DFT results

harmonic transition-state theory on optB88-vdW//rev-vdW-DF2 run on reaction Co(CH2CHCH2)* → Co* + CH2CHCH2* on Si-terminated CoSi2(111) precovered with 16.1 Si per nm², supercell area of 1.12 nm² (remark: the same calculation in rev-vdW-DF2 missed its lab check on clean surfaces' barriers) finished: log₁₀ of the forward rate constant kf (s⁻¹) at 200 °C = 3.3, log₁₀ of the forward rate constant kf (s⁻¹) at 300 °C = 4.9, log₁₀ of the forward rate constant kf (s⁻¹) at 400 °C = 6.1, log10 of the site-normalized backward rate constant in s⁻¹ at unit coverages, 300 °C = 9.4
harmonic transition-state theory on r²SCAN+rVV10//rev-vdW-DF2 run on the reaction CH2CN* + O* → CHCN* + OH* on Cu(111) (remark: the same calculation in rev-vdW-DF2 missed its lab check on barriers) finished: log10 of the forward rate constant in s⁻¹ at 200 °C, per site at unit coverages = 6.0, log10 of the forward rate constant in s⁻¹ at 300 °C, per site at unit coverages = 7.2, log10 of the forward rate constant in s⁻¹ at 400 °C, per site at unit coverages = 8.0, log10 of the site-normalized backward rate constant in s⁻¹ at unit coverages, 300 °C = 5.5
harmonic transition-state theory on r²SCAN+rVV10//rev-vdW-DF2 run on the reaction SiClI2* → SiClI* + I* on Si-terminated C49-TiSi2(021) (axes a < c < b) (remark: the same calculation in rev-vdW-DF2 missed its lab check on barriers; the surface itself rearranges; an adsorbate has partly split; the barrier may be far too high, as the path may not begin at the reactant's lowest pose) finished: log₁₀ of the forward rate constant kf (s⁻¹) at 200 °C = 8.9, log₁₀ of the forward rate constant kf (s⁻¹) at 300 °C = 9.7, log₁₀ of the forward rate constant kf (s⁻¹) at 400 °C = 10.2
harmonic transition-state theory on optB88-vdW//rev-vdW-DF2 run on dissociation of adsorbed TaNF2 into adsorbed TaF2 and adsorbed N on the N-terminated (10-11) surface of ε-TaN (remark: the same calculation in rev-vdW-DF2 missed its lab check on barriers; the saddle has no imaginary mode on a rigid slab) finished: log₁₀ of the forward rate constant kf (s⁻¹) at 200 °C = -1.5, log₁₀ of the forward rate constant kf (s⁻¹) at 300 °C = 1.0, log₁₀ of the forward rate constant kf (s⁻¹) at 400 °C = 2.8, log10 of the site-normalized backward rate constant in s⁻¹ at unit coverages, 300 °C = 8.9
harmonic transition-state theory on optB88-vdW//rev-vdW-DF2 run on Pt(CH3)2(CO)2(ads) → Pt(CH3)2(CO)(ads) + CO(ads) on PtSi(011) with Si termination, axes b < a < c (remark: the same calculation in rev-vdW-DF2 missed its lab check on barriers; it probably has a faster way to split) finished: log₁₀ of the forward rate constant kf (s⁻¹) at 200 °C = 6.7, log₁₀ of the forward rate constant kf (s⁻¹) at 300 °C = 7.8, log₁₀ of the forward rate constant kf (s⁻¹) at 400 °C = 8.5, log10 of the site-normalized backward rate constant in s⁻¹ at unit coverages, 300 °C = 7.8, log10 of the fraction of gas-phase collisions with the surface that lead to reaction at 300 °C = 0.0
harmonic transition-state theory on optB88-vdW//rev-vdW-DF2 run on dissociation of adsorbed HCOOH into adsorbed HCOO and H on CO-precovered Rh(111) (9.9 CO per nm²), supercell area of 1.01 nm² (remark: the same calculation in rev-vdW-DF2 missed its lab check on clean surfaces' barriers; the barrier may be too high, as the path starts above the reactants' lowest state) finished: log₁₀ of the forward rate constant kf (s⁻¹) at 200 °C = 4.4, log₁₀ of the forward rate constant kf (s⁻¹) at 300 °C = 5.9, log₁₀ of the forward rate constant kf (s⁻¹) at 400 °C = 6.9, log10 of the site-normalized backward rate constant in s⁻¹ at unit coverages, 300 °C = 8.2
harmonic transition-state theory on rev-vdW-DF2 run on the reaction Co(tmeda)Cl2* + Al(C2H5)3* → Co(tmeda)Cl* + Al(C2H5)3Cl* on Al/Co-terminated CoAl(110), tmeda: tetramethylethylenediamine (remark: this method missed its lab check on barriers; only an estimate, as no saddle converged) finished: log10 of the forward rate constant in s⁻¹ at 200 °C, per site at unit coverages = -0.5, log10 of the forward rate constant in s⁻¹ at 300 °C, per site at unit coverages = 1.4, log10 of the forward rate constant in s⁻¹ at 400 °C, per site at unit coverages = 2.8, log10 of the site-normalized backward rate constant in s⁻¹ at unit coverages, 300 °C = -1.4
harmonic transition-state theory on r²SCAN+rVV10//rev-vdW-DF2 run on the reaction cyclo[C(C(C)(CH))CHCHC(CH2)CHCH]* → cyclo[C(CC)CHCHC(CH2)CHCH]* + CH* on Ru(0001) (remark: the same calculation in rev-vdW-DF2 missed its lab check on barriers) finished: log₁₀ of the forward rate constant kf (s⁻¹) at 200 °C = 3.9, log₁₀ of the forward rate constant kf (s⁻¹) at 300 °C = 5.6, log₁₀ of the forward rate constant kf (s⁻¹) at 400 °C = 6.8, log10 of the site-normalized backward rate constant in s⁻¹ at unit coverages, 300 °C = 2.1